Calculated properties

Compound & Symmetry & Case & Functional & Remark & Result \\
\hline
β-Si3N4(0001) with NH2 at 6.0 × 10¹⁴ cm⁻² and NH at 6.0 × 10¹⁴ cm⁻² & - & reaction N-Si(SiCl3)Cl2* + NH2 → N-Si(SiCl3)Cl(NH2)* + Cl (ligand's substitution by a radical; following N-H* + Si2Cl6 → N-Si(SiCl3)Cl2* + HCl; the grafted Si is bonded to one NH of the surface; SiCl3 = trichlorosilyl), simulation cell of area 1.50 nm² & rev-vdW-DF2//r2SCAN+rVV10 & not checked against measurements; a state is metallic, and so sensitive to the k-mesh & relative energy of the adsorbed product state before desorption (separated reactants = 0) -1.61 eV; desorption energy E_des of the gaseous product 1.61 eV \\
ZrO2 glass & - & reaction Zr-O + H2S → Zr-SH + H-O of one molecule with one Zr-O bond, reactant complex, one representative bond of original length 2.18 Å between the attacked Zr (bound to 7 O) and the leaving O (bound to 3 Zr, at 102° and 103° to the bond) & r2SCAN+rVV10 & a learned potential made the glass; other bonds change too & attacked-Zr Bader charge 2.64 e; net Bader charge on the departing O -1.29 e; net atomic charge of the molecule's S from Bader analysis 0.09 e; QTAIM charge of the transferred H atom -0.14 e \\
reaction Ti(N(CH3)2)2Cl2* → Ti(N(CH3)2)Cl2* + N(CH3)2* on Si-terminated C54-TiSi2(111) precovered with 5.1 I per nm² & - & A = 1.36 nm² & RPBE//rev-vdW-DF2 & the surface itself rearranges; only an estimate, as no saddle converged; it binds differently on the clean surface & difference in gas-referenced transition-state energy between the covered and clean surfaces (covered − clean) 1.98 eV \\
amorphous InGaZnO4 with a low mass density of 5.24 g cm⁻³ & - & Ga atom (neighbours O at 1.80, 1.86 and 1.87 Å; nearest metal Zn at 2.66 Å; 2.66 Å from the defect) with the most spin in its sphere at an O vacancy holding one H (charge 0; as H on metal; the missing O was bonded to 2 In and 2 Zn; nearest metals In at 2.0 Å, Zn at 2.2 Å, Zn at 2.2 Å, In at 2.2 Å and Ga at 2.7 Å) & HSE06 on r2SCAN geometries & a learned potential made the glass; it may ionize in a larger cell; this form is never the stable one in HSE06 & N_s↑ − N_s↓ in the atom's PAW sphere 0.084 electrons; p contribution to the atom's net spin in its projector augmented-wave (PAW) sphere 0.100 electrons; n_d↑ − n_d↓ in the atom's PAW sphere 0.018 electrons \\
gas-phase oxidative addition Rh(C2H4)Cp + Cl2 → Rh(C2H4)CpCl2 & - & - & CCSD(T)//ωB97X-D3(BJ) & the same calculation in ωB97M-V missed its lab check on transition metals' reaction enthalpies & reaction enthalpy ΔH_r (298 K) -320.6 kJ/mol \\
Al1 N1 & - & (Ga_Al + Si_Al) complex, q = +1, point group C1 & RPBE at r2SCAN's lattice & - & average Si–N bond length over 4 bonds to the defect Si 1.778 angstrom \\
polar orthorhombic HfO2 & Pca21, orthorhombic & (F_O + Mg_Hf) complex, charge 0, spin 1/2, on the O site with 3 Hf at a mean 2.10 Å, about C1 symmetry, nucleus: Hf with 7 O at 2.02 to 2.27 Å, 2.27 Å from the atom with the most spin & HSE06 hybrid DFT & this charge is never the stable one; the electron may be partly the host's own; the isotropic part lacks core polarization & ¹⁷⁷Hf principal hyperfine coupling constant (smallest in magnitude) -13.5 MHz; ¹⁷⁷Hf HFC principal value A_ii (second largest in magnitude) -14.5 MHz; principal component of A(¹⁷⁷Hf) with the largest absolute value -15.7 MHz \\
H2O adsorbed on a Ru(0001) slab already carrying 1.9 chd per nm² & - & 1.59 nm² cell, chd: 1,3-cyclohexadiene & RPBE//rev-vdW-DF2 & the same calculation in rev-vdW-DF2 missed its lab check on clean surfaces & E_ad (negative = bound) -0.01 eV \\
the reaction Cu(P(CH3)3)Cp(g) + 25/4 O2(g) → Cu(s) + P(CH3)3(g) + 5 CO2(g) + 5/2 H2O(g) & - & - & RPBE//rev-vdW-DF2 & this method missed its lab check, putting depositions too far uphill & reaction energy without zero-point or thermal corrections -26.28 eV; ΔG_rxn (200 °C, each gas at 1 bar) -26.72 eV; ΔG_rxn (300 °C, each gas at 1 bar) -26.84 eV; ΔG_rxn (400 °C, each gas at 1 bar) -26.97 eV \\
clean Al(111) & - & C atom (in C4H10AlO; bonded to 3 H and C; one of 2 alike) of the adsorbed product of the step AlMe2(OiPr) → AlMe(OiPr)* + Me*, at a coverage of 0.91/nm² & r2SCAN ΔSCF on r2SCAN+rVV10 geometries & not checked against measurements; the product may have lower forms; the hole is probably overscreened in this small cell & core-level C 1s binding-energy shift (relative to C bonded to 3 H and C in gaseous AlMe2(OiPr), after adding the adsorbate-free surface's work function) -0.75 eV; final-state (screening) part of the C 1s shift (relative to C bonded to 3 H and C in gaseous AlMe2(OiPr), after adding the adsorbate-free surface's work function) -1.70 eV \\
the reaction CHCC* → CH* + C2* on Al/Cu-terminated η2-CuAl(001) (axes b < c < a) & - & - & RPBE//rev-vdW-DF2 & not checked against measurements & reaction energy with each species adsorbed separately 0.58 eV \\
initially clean Mo(110) surface with H at a coverage of 14.3 × 10¹⁴ cm⁻² & - & recoil ejection of MoH from the surface, outward-normal kick to the whole MoH group incl. shared ligands, 10 Mo-Mo, 2 Mo-H and 2 H-Mo bonds to the surface, Mo 1.08 Å below the highest atom, 0.84 nm² cell, 0 K, single trajectory at 8.426 eV recoil, departing fragment = kicked atoms plus ligands still attached, minus any that broke away & r2SCAN molecular dynamics & - & restoring force on the departing fragment at 144.26 fs 1.33 eV/Å; restoring force on the departing fragment at 194.8 fs 0.18 eV/Å \\
Ga1 N1 & - & (Mn_Ga + V_N) complex, charge 0, spin 5/2, about Cs symmetry, nucleus: Ga with 4 N at 1.91 to 1.95 Å, 3.16 Å from the atom with the most spin & r2SCAN on HSE06 geometries & the isotropic part lacks core polarization; in a test radical the isotropic part was over 25% off the all-electron value & isotropic hf interaction constant a of ⁶⁹Ga 11.5 MHz; dipolar hyperfine coupling T(⁶⁹Ga) (A∥ = A_iso + 2T) 0.69 MHz \\
rutile TiO2 with 1 La for Ti and 1 interstitial Li in 16 formula units & - & lowest arrangement found, stress-free, space group P1 & HSE06 on r2SCAN+rVV10 geometries & not checked against measurements; the rutile cell is partly reconstructed; the rutile cell can't hold a distortion that may lower it & calculated band gap 3.58 eV \\
reaction CH3* → CH2* + H* on Si-terminated Mo3Si(110) precovered with 7.4 CH3 per nm² & - & A = 1.35 nm² & harmonic transition-state theory on optB88-vdW//rev-vdW-DF2 & the same calculation in rev-vdW-DF2 missed its lab check on clean surfaces' barriers; the layer rearranges into a lower form than its reference; the layer has a lower arrangement that the search missed; the barrier may be too high, as the path starts above the reactants' lowest state & base-10 logarithm of the per-site reverse rate constant in s⁻¹ at 300 °C and unit coverages 7.1 \\
Si & - & Be_i, charge +1, spin 1/2, about D3d symmetry, nucleus: Si with 4 Si at 2.35 to 2.36 Å, 5.24 Å from the atom with the most spin, mean of 12 alike & DD-PBE0 on HSE06 geometries & - & local spin population from Voronoi analysis 0.008 electrons \\